Simulation summary

When C4H6N2Se3 in P2_1/c is calculated with rVV10, the formation energy is 0.1 eV per atom.

When CaPbAl2O5 in Cm is calculated with r2SCAN (remark: doubtful: it includes the strain energy of another functional's geometry), the formation energy is -2.8 eV per atom.

When BaPO3 in Fm-3m is calculated with HSE06, the formation energy is -2.0 eV per atom.

When MoIr3Ni2 in C2/m is calculated with MACE-MPA-0 (machine-learned potential), the formation energy is 0.0 eV per atom.

When Ag3SO4F in P-43m is calculated with SevenNet-l3i5 (machine-learned potential), the formation energy is -0.9 eV per atom.

We ran r2SCAN on RbBrI6 in R-3m and found that its formation energy is -0.7 eV per atom.

We ran HSE06 on Cd2HgTe3 in I4/mmm (remark: doubtful: it includes the strain energy of another functional's geometry) and found that its formation energy is -0.3 eV per atom.

When BaPb2Hf3O9 in Cmmm is calculated with r2SCAN, the formation energy is -3.1 eV per atom.

We ran r²SCAN+rVV10 on Bi4Sb2Se9 in Cm (remark: doubtful: it includes the strain energy of another functional's geometry) and found that its formation energy is -0.4 eV per atom.

We ran PET-OMat-S (machine-learned potential) on ZrCr2Pd9 in P4/mmm and found that its formation energy is -0.3 eV per atom.

We ran PBEsol on FeNiSe4 in P2_1/c and found that its formation energy is -0.4 eV per atom.

When FeMgSe in P-3m1 is calculated with SOGGA (remark: doubtful: it includes the strain energy of another functional's geometry), the formation energy is -0.2 eV per atom.